DFT results

crystal; symmetry; theory; result
CuCoMnSe₃; P2₁/m, monoclinic; r²SCAN+rVV10; "Se 4p electron count per atom (filled states) 4.6; centroid of the occupied Se 4p PDOS (EF = 0) -3.32 eV"
C₃H₃KN₁₀O₂; P-1, triclinic; r²SCAN+rVV10; formation energy from the elements -0.1 eV per atom
YScNi₂Al; Imm2, orthorhombic; DFT (r2SCAN); "Y 4d electron count per atom (filled states) 2.3; centroid of the occupied Y 4d PDOS (EF = 0) -2.36 eV; Sc 3d electron count per atom (filled states) 1.7; centroid of the occupied Sc 3d PDOS (EF = 0) -1.87 eV; Ni 3d electron count per atom (filled states) 8.9; centroid of the occupied Ni 3d PDOS (EF = 0) -2.10 eV"
Ca2NpMoO6; P21/c; r²SCAN+U; "electric field gradient Vzz at Ca -2.85 ×10²¹ V/m²; EFG asymmetry parameter η at the Ca site 0.53; size of the Ca NMR quadrupolar coupling CQ 2.81 MHz; highest Ca NQR frequency 0.584 MHz; electric field gradient Vzz at Mo 1.42 ×10²¹ V/m²; EFG asymmetry parameter η at the Mo site 0.63"
Y₄Mo₂Si₃C₃; C2/c, monoclinic; DFT (r2SCAN); "bare plasma frequency ωpl 2.06 eV; root mean square (RMS) electron velocity on the Fermi surface 2.67 ×10⁵ m/s; ρ0λ product 34.4 ×10⁻¹⁶ Ω m²; minimum unscreened plasma frequency 1.77 eV; largest principal plasma frequency 2.22 eV; ρλ product along the best axis 30.6 ×10⁻¹⁶ Ω m²"
CaH₄P₂O₈; P-1, triclinic; r²SCAN with spin–orbit coupling; r²SCAN energy gap with spin-orbit interaction 5.90 eV
Nb₂NiS₆; C2/m, monoclinic; r²SCAN+rVV10; compression modulus 47 GPa
V₄RuRh₃; Pmc2₁, orthorhombic; DFT (r2SCAN); "⟨V_Bader⟩(V) 9.6 Å³; ⟨V_Bader⟩(Ru) 17.3 Å³; ⟨V_Bader⟩(Rh) 17.5 Å³"